carbon-depositing step CNH* → NH* + C* on the (111) face of iridium by r²SCAN+rVV10//rev-vdW-DF2 (remark: the same calculation in rev-vdW-DF2 missed its lab check) -> activation barrier relative to the adsorbed reactant 1.74 eV
the reaction CH2CHCCH* → CHCHCCH* + H* on Ru(10-15) by RPBE//rev-vdW-DF2 -> activation barrier relative to the adsorbed reactant 0.56 eV, transition-state energy referenced to the vapour-phase reactant -2.24 eV
the reaction cyclo[CH2CH2CH2CH2CH2CH]* → cyclo[CH2CH2CH2CH2CHCH]* + H* on Si-terminated C54-TiSi2(111) by optB88-vdW//rev-vdW-DF2 (remark: the same calculation in rev-vdW-DF2 missed its lab check) -> activation barrier relative to the adsorbed reactant 1.39 eV
NH3* → NH2* + H* on acac-precovered Rh(111) (1.9 acac/nm²), 1.57 nm² cell, acac: acetylacetonate by optB88-vdW//rev-vdW-DF2 (remark: the same calculation in rev-vdW-DF2 missed its lab check on clean surfaces' barriers) -> activation barrier relative to the adsorbed reactant 1.55 eV, reverse activation barrier from the separately adsorbed products 1.16 eV